Simulation summary

[RPBE on rescaled r2SCAN geometries] Mo in Im-3m, free-standing 1.78 nm thick (110) film, 8 atomic layers, with 7.1 H atoms/nm² adsorbed in an ordered layer on the top face, 300 K, current along [1-1-1] (remark: not checked against measurements): ballistic conductance per unit width at E − E_F = -0.2 eV = 24.8 G₀/nm, ballistic conductance per unit width at E − E_F = -0.1 eV = 26.6 G₀/nm, ballistic conductance per unit width at E − E_F = +0.1 eV = 28.3 G₀/nm, ballistic conductance per unit width at E − E_F = +0.2 eV = 30.5 G₀/nm
[DFT (r2SCAN)] Ir in Fm-3m, free-standing 2.32 nm thick (110) film, 17 atomic layers, 300 K, current along [1-10] (remark: not checked against measurements): ballistic conductance per unit width at E − E_F = -0.2 eV = 42.9 G₀/nm, ballistic conductance per unit width at E − E_F = -0.1 eV = 44.7 G₀/nm, ballistic conductance per unit width at E − E_F = +0.1 eV = 47.3 G₀/nm, ballistic conductance per unit width at E − E_F = +0.2 eV = 48.3 G₀/nm
[RPBE on rescaled r2SCAN geometries] ruthenium aluminide (RuAl) in Pm-3m, cubic, freestanding 1.05-nm-thick (110)-oriented thin film, 5-atomic-layer slab, ordered O adsorption on the top side at a coverage of 7.9 × 10¹⁴ atoms/cm², conduction along [001] at 300 K (remark: not checked against measurements; functionals differ widely on its moments): ballistic conductance per unit width at E − E_F = -0.2 eV = 17.6 G₀/nm, ballistic conductance per unit width at E − E_F = -0.1 eV = 17.1 G₀/nm, ballistic conductance per unit width at E − E_F = +0.1 eV = 14.2 G₀/nm, ballistic conductance per unit width at E − E_F = +0.2 eV = 12.6 G₀/nm
[RPBE on rescaled r2SCAN geometries] molybdenum phosphide (MoP) in P-6m2, hexagonal, freestanding 1.12-nm-thick (10-10)-oriented thin film, 8-atomic-layer slab with inequivalent surfaces, ordered Cl overlayer adsorbed on the P-terminated top at a coverage of 9.7 atoms nm⁻², current in the [0001] direction at 300 K (remark: not checked against measurements; the adsorbed atoms are so close that they probably repel and overlap): width-normalised Sharvin conductance G_Sh/W = 7.17 G₀/nm, G_ballistic/A = 0.492 ×10¹⁵ S/m², conductance per unit cross section relative to bulk in the ballistic limit = 0.668, relative conductivity σ/σ_bulk (constant-τ approximation, same τ for both) = 0.381, ballistic conductance relative to the clean film along the same crystal direction = 0.849
[DFT (r2SCAN)] CoSi2 in Fm-3m, free-standing 1.88 nm thick (110) film, 10 atomic layers, 300 K, current along [1-10] (remark: not checked against measurements): ballistic conductance per unit width at E − E_F = -0.2 eV = 16.4 G₀/nm, ballistic conductance per unit width at E − E_F = -0.1 eV = 15.8 G₀/nm, ballistic conductance per unit width at E − E_F = +0.1 eV = 16.1 G₀/nm, ballistic conductance per unit width at E − E_F = +0.2 eV = 15.3 G₀/nm
[RPBE on rescaled r2SCAN geometries] tungsten (W) in Im-3m, cubic, freestanding 0.67-nm-thick (110)-oriented thin film, 3-atomic-layer slab, ordered N adsorption on the top side at a coverage of 7 × 10¹⁴ atoms/cm², conduction along [1-1-1] at 300 K (remark: not checked against measurements): ballistic conductance per unit width at E − E_F = -0.2 eV = 7.92 G₀/nm, ballistic conductance per unit width at E − E_F = -0.1 eV = 8.21 G₀/nm, ballistic conductance per unit width at E − E_F = +0.1 eV = 6.95 G₀/nm, ballistic conductance per unit width at E − E_F = +0.2 eV = 6.51 G₀/nm
[DFT (r2SCAN)] Ir-Al compound IrAl in Pm-3m, cubic, freestanding 1.95-nm-thick (100)-oriented thin film, 13 atomic layers, Al-terminated on both sides, T = 300 K, transport along [011] (remark: not checked against measurements; the relaxation wasn't fully converged; magnetic here, unlike the bulk, perhaps spuriously): ballistic conductance per unit width at E − E_F = -0.2 eV = 7.78 G₀/nm, ballistic conductance per unit width at E − E_F = -0.1 eV = 7.76 G₀/nm, ballistic conductance per unit width at E − E_F = +0.1 eV = 9.22 G₀/nm, ballistic conductance per unit width at E − E_F = +0.2 eV = 10.9 G₀/nm
[PBEsol on rescaled r2SCAN geometries] copper (Cu) in Fm-3m, cubic, freestanding 0.62-nm-thick (111)-oriented thin film, 3-atomic-layer slab, ordered N adsorption on the top side at a coverage of 9 × 10¹⁴ atoms/cm², conduction along [1-21] at 300 K (remark: not checked against measurements): ballistic conductance per unit width at E − E_F = -0.2 eV = 6.49 G₀/nm, ballistic conductance per unit width at E − E_F = -0.1 eV = 6.66 G₀/nm, ballistic conductance per unit width at E − E_F = +0.1 eV = 5.54 G₀/nm, ballistic conductance per unit width at E − E_F = +0.2 eV = 4.18 G₀/nm